First-principles data

ZnS$_2$O$_6$Cl$_2$ [No. 147] / r²SCAN+rVV10 / second-order elastic constant C$_{15}$ 0.5 GPa
Sr$_2$Pt$_4$P$_3$ [No. 119] / DFT-r2SCAN / second-order elastic constant C$_{11}$ 189 GPa / second-order elastic constant C$_{12}$ 85.8 GPa / second-order elastic constant C$_{13}$ 93.8 GPa / second-order elastic constant C$_{33}$ 229 GPa / second-order elastic constant C$_{44}$ 48.0 GPa / second-order elastic constant C$_{66}$ 10.2 GPa
Mg$_3$Al$_8$ [No. 12] / DFT-r2SCAN / second-order elastic constant C$_{44}$ 46.3 GPa / second-order elastic constant C$_{55}$ 32.9 GPa / second-order elastic constant C$_{66}$ 43.9 GPa / second-order elastic constant C$_{15}$ -3.8 GPa / second-order elastic constant C$_{25}$ -4.0 GPa / second-order elastic constant C$_{35}$ 5.5 GPa
Sr$_2$AgAl$_3$ [No. 8] / DFT-r2SCAN / second-order elastic constant C$_{46}$ 9.4 GPa